At the DFT (r2SCAN) level, NaInBr$_{4}$ (space group I$\bar{4}$) (remark: without LO-TO splitting) shows a highest optical phonon frequency at Γ of 230 1/cm.
At the DFT (PBEsol) level, TiAgB (space group Cmcm) (+2.4% biaxial strain parallel to (100)) shows a density of states within about 0.2 eV of the Fermi energy of 0.444 states/eV per atom, a strain energy per atom of 10.78 meV atom⁻¹ and a ⟨σ$_{∥}$⟩ (tension positive) of 5.721 GPa.
At the PET-OMat-S (machine-learned potential) level, ScPd$_{2}$AgGa$_{2}$ (space group P$\bar{3}$m1) shows an incompressibility of 107 GPa.
According to GW (G0W0@r2SCAN), LiScAuIn (space group F$\bar{4}$3m) has a calculated E$_{g}$ of 0.37 eV.
At the optB88-vdW level, Nb$_{2}$PdC (space group R$\bar{3}$m) shows a cell volume per atom of 14.5 A^3/atom.
According to MGGAC, WC-type tantalum(IV) carbide (+3.38% shear, axes [11$\bar{2}$0] and [1$\bar{1}$00]) has a density of states within about 0.2 eV of the Fermi energy of 0.794 states/eV per atom and a mean Fermi velocity ⟨v$_{F}$⟩ of 3.726 10⁵ m/s.
At the DFT (r2SCAN) level, Cu$_{2}$HgGeS$_{2}$Te$_{2}$ (space group Fmm2) (-0.8% biaxial strain parallel to (010)) shows a cell volume per atom of 23.9 A^3/atom.
According to PET-MAD-S 1.6 (machine-learned potential), CsRbMg2Sb2 (space group P4mm) has an incompressibility of 20 GPa.
At the DFT (PBEsol) level, AgPt (space group P4/nmm) (superlattice with a 2 + 2 repeat) shows a ρλ product along [001] of 17.21 10⁻¹⁶ Ω m².
At the DFT (r2SCAN) level, Ga3Al4Sb7 (space group I-4m2) shows a CBM effective mass of 0.09 m₀.
According to DFT (r2SCAN), Mg$_{2}$RuIn$_{3}$ (space group R$\bar{3}$m) has a cell volume per atom of 21.0 A^3/atom.
At the DFT (r2SCAN) level, La$_{2}$Se$_{3}$S (space group Imm2) (remark: doubtful) shows a harmonic average of the effective mass of holes over crystal directions of 0.557 m₀.